HSE06-D3//r2SCAN+rVV10 run on (3-aminopropyl)triethoxysilane adsorbed on 4H-SiC(0001), with one OH on each top Si atom, coverage 0.56 per nm², intact (remark: not checked against measurements; an idealized termination) finished: adsorbate binding energy E_b (more negative = stronger binding) = -1.19 eV
ωB97M-V//r2SCAN+rVV10 run on amorphous Si₃N₄, surface groups: 4.3 NH₂/nm² + 4.3 NH/nm², ethanethiol adsorbed, 1.16 nm² cell (remark: not checked against measurements; one patch of a glass that a learned potential made; the slab has a lower form) finished: E_ads of the molecule (negative = bound) = -0.64 eV
harmonic transition-state theory on r2SCAN+rVV10//rev-vdW-DF2 run on Ir(C₂H₄)Cl₂(ads) → IrCl₂(ads) + C₂H₄(ads) on Ir(111) (remark: the same calculation in rev-vdW-DF2 missed its lab check on barriers) finished: log10 of the forward rate coefficient in s⁻¹ at 200 °C = 7.8, log10 of the forward rate coefficient in s⁻¹ at 300 °C = 8.6, log10 of the forward rate coefficient in s⁻¹ at 400 °C = 9.2
rev-vdW-DF2 run on single Sb atom on freestanding pristine monolayer 1H-NbS₂, where it lands finished: electrons lost by Sb according to Bader charge analysis = 1.00 e, Hirshfeld-partitioned spin magnetization on Sb = 0.00 μB, total magnetization = 0 μB, shortest Sb-S distance = 2.52 Å, shortest Sb-Nb distance = 2.98 Å
r2SCAN+rVV10 run on SiMe2(NMe2)2 adsorbed on hydroxylated wurtzite ZnO(10-10), with 3.0 terminal OH, 3.0 bridging OH and 3.0 H2O per nm², coverage 0.75 per nm², intact (remark: not checked against measurements) finished: adsorbate binding energy E_b (more negative = stronger binding) = -0.86 eV
DFT-r2SCAN run on Nb (Im-3m), Fe on Nb's site at the coherent twin boundary on (112), after sliding sideways from the ideal structure (remark: not checked against measurements) finished: E_seg at the site nearest the fault plane, negative for binding = -0.019 eV
DFT-r2SCAN run on the asymmetric 94° grain boundary (-1 -2 1)/(-3 -2 5) in FeB-type TiSi finished: largest interstitial void radius (void center to nearest nucleus) = 2.33 Å
RPBE ΔSCF on r2SCAN+rVV10 geometries run on adsorbate-free Al (111) facet, C atom (bonded to 2 H, C and Zn; one of 2 alike) of intact adsorbed ZnEt2, coverage 0.91 per nm² (remark: not checked against measurements; at best metastable, as a reacted form is lower) finished: core-level C 1s binding-energy shift (relative to C bonded to 2 H, C and Zn in gaseous ZnEt2, after adding the adsorbate-free surface's work function) = -2.23 eV
r2SCAN+rVV10//rev-vdW-DF2 run on the reaction Rh(EtCp)(chd)* → Rh(EtCp)* + chd* on Rh(111), chd: 1,3-cyclohexadiene (remark: this method puts whole depositions too far uphill; the slab's lower magnetic state isn't used) finished: reaction energy with each species adsorbed separately = -2.28 eV
rev-vdW-DF2 run on an adlayer of atomic Cl on Ni/Si-terminated NiSi(111), 1.16 nm² cell (remark: not checked against measurements) finished: adlayer formation energy per adsorbate at 0.9/nm², with gas-phase Cl₂ as the reference state = -2.42 eV, adlayer formation energy per adsorbate at 3.5/nm², with gas-phase Cl₂ as the reference state = -2.29 eV, adlayer formation energy per adsorbate at 5.2/nm², with gas-phase Cl₂ as the reference state = -2.16 eV, adlayer formation energy per adsorbate at 6.9/nm², with gas-phase Cl₂ as the reference state = -2.01 eV, adlayer formation energy per adsorbate at 8.6/nm², with gas-phase Cl₂ as the reference state = -1.85 eV, adlayer formation energy per adsorbate at 10.4/nm², with gas-phase Cl₂ as the reference state = -1.70 eV
PBEsol ΔSCF on r2SCAN+rVV10 geometries run on clean amorphous InGaZnO₄, F atom (bonded to B, and to Zn of the surface) of intact adsorbed BF3, coverage 0.86 per nm² (remark: its lab check passed, but had no case like this; one small patch, and a learned potential made the glass) finished: F 1s binding energy (referenced to the vacuum level of the adsorbate-free surface, calibrated to one measured line) = 691.61 eV
RPBE at r2SCAN's lattice run on monoclinic HfO2 (P21/c), Si on Hf's site next to interstitial H, charge +1, C1 symmetry, local vibrational mode: the highest of 6, mainly a stretch of O-H (remark: rough, as the stretch pulls hard on its neighbours) finished: harmonic vibrational frequency = 3174 cm-1